crystal; space group; case; theory; remark; result
CsPbO6I; No. 149; -; PBE0+SOC; -; "elastic stiffness coefficient c33 42.21 GPa; elastic stiffness coefficient c44 10.22 GPa; VRH Poisson's ratio 0.321; polycrystalline longitudinal sound velocity 3.624 km s⁻¹; transverse acoustic velocity vT in polycrystalline form 1.860 km s⁻¹; Debye temperature from elastic constants 231.1 K"
ordered Sn0.75Ge0.25S2; No. 1; -; GGA-PBEsol; -; bulk modulus 13 GPa
iridium palladium silicide (IrPdSi); No. 216; -; LDA (VWN); -; "density of states N(E) averaged over approximately EF ± 0.2 eV 0.361 states/eV per atom; mean Fermi speed 8.345 10⁵ m/s"
ordered Al0.75Ga0.25O; No. 5; -; GGA-PBEsol; -; "relative permittivity εr (electronic contribution, averaged over directions) 4.560; long-wavelength refractive index n∞ averaged over polarisation directions 2.135"
barium copper sulfide (Ba2CuS3); No. 71; -; optB88-vdW; -; minimum optical phonon frequency ω_min at the Γ point (imaginary modes negative) 61.09 1/cm
1T-VSe2; -; -1% axial strain in the [0001] direction; rVV10; -; average volume per atom 20.7 Å³ per atom
CuPd3 intermetallic; No. 139; -; HSE; -; calculated electronic band gap 0.00 eV
Y2SbO2; No. 139; -; GGA-PBEsol; -; bulk modulus 80 GPa
In3Al2N5; Imm2; -; r²SCAN; -; highest phonon frequency at q = 0 for the cell used in the calculation 717.2 1/cm
NbTiMn4 intermetallic; No. 216; -; r²SCAN; doubtful; "elastic stiffness coefficient c44 95.76 GPa; highest spin moment of any atom 1.953 μ_B; VRH Poisson's ratio 0.268; polycrystalline longitudinal sound velocity 6.326 km s⁻¹; transverse acoustic velocity vT in polycrystalline form 3.561 km s⁻¹; Debye temperature from elastic constants 496.3 K"
ordered Mg0.8Hg0.2S0.4Se0.6; No. 160; -; r²SCAN; -; calculated lowest direct bandgap 1.258 eV
Pt3Rh intermetallic; No. 221; -; SCAN; -; calculated electronic band gap 0.00 eV
Hf2V4CN5; P3m1; on the lattice of Hf2Ti4CN5; HSE; -; density of states N(E) averaged over approximately EF ± 0.4 eV 0.430 states/eV per atom
ordered Cd0.2Hg0.4Zn0.4Se; No. 119; +1% (001) biaxial strain; vdW-DF-cx; -; calculated lowest direct bandgap 0.204 eV
CaCdF2Cl2; No. 10; -; OFR2; doubtful: it includes the strain energy of another functional's geometry; ΔH_mix relative to CdFCl (R-3m) and CaFCl (R-3m) -4.795 meV atom⁻¹
Co2NiPt2Cu intermetallic; No. 139; -; HSE; -; calculated electronic band gap 0.00 eV